Computed values

Cu9NiPt2 (space group P-3m1), Pd_{Pt}, on 1 of 6 sublattice sites by DFT (PBEsol) → substitutional energy 0.14 eV
GaPd2Mg (space group Fm-3m), Al_{Mg}, on 1 of 8 sublattice sites by DFT (PBEsol) → substitutional energy -0.27 eV
Ti2CoGa (space group P4/mmm), Ni substituting for Co, 1 in 8 by DFT (PBEsol) → substitutional energy -0.05 eV
Sn4Au2NiPd (space group P2/m), Ge_{Sn} (6-fold site), on 1 of 16 sublattice sites by DFT (PBEsol) → substitutional energy 0.40 eV
Mn2Sr2OSe2F2 (space group I4/mmm), S_{Se}, on 1 of 8 sublattice sites by r2SCAN meta-GGA → substitutional energy -0.22 eV
InAg4Y3S8 (space group C2/m), Cu_{Ag} (site 1 of 3), on 1 of 8 sublattice sites by vdW-DF3-opt1 (remark: doubtful) → substitutional energy 0.08 eV
LaCu4Ga6 (space group P-6m2), Cd substituting for Ga (12-fold site), 1 in 18 by DFT (PBEsol) → substitutional energy 0.39 eV
NbZr2Hf2N5 (space group I4mm), P_{N} (next to 4 Hf and 2 Zr), on 1 of 25 sublattice sites by r²SCAN+D3(BJ) → substitutional energy 3.53 eV
Ga4CaO7 (space group C2/c), Re_{Ga} (site 2 of 2), on 1 of 8 sublattice sites by optB86b-vdW (remark: doubtful: it includes the strain energy of another functional's geometry) → substitutional energy 5.09 eV
LaRu2In2B (space group P4/mmm), P substituting for B, 1 in 4 by MS0 (remark: doubtful: it includes the strain energy of another functional's geometry) → substitutional energy -0.57 eV
D03 Mn3Si, Sn_{Mn} (next to 8 Mn), on 1 of 24 sublattice sites by DFT (PBEsol) (remark: doubtful) → substitutional energy 2.47 eV
HgCd4S4Se (space group P1), As_{S} (site 4 of 4), on 1 of 12 sublattice sites by r2SCAN meta-GGA → substitutional energy 1.96 eV
Ta2Se (space group P4/nmm), Fe_{Ta} (14-fold site), on 1 of 16 sublattice sites by PET-OMat-S (machine-learned potential) (remark: doubtful: it includes the strain energy of another functional's geometry) → substitutional energy 1.13 eV
Ga5CoSr (space group P4/mmm), Ba_{Sr}, on 1 of 4 sublattice sites by DFT (PBEsol) → substitutional energy 0.76 eV
Ti3Se5 (space group P-1), I_{Se} (site 3 of 5), on 1 of 20 sublattice sites by DFT (PBEsol) → substitutional energy 0.73 eV
Pd4In3Al (space group P4/mmm), Cd substituting for In (next to 1 Al, 5 In and 8 Pd), 1 in 12 by PET-OMAD-S (machine-learned potential) → substitutional energy 0.02 eV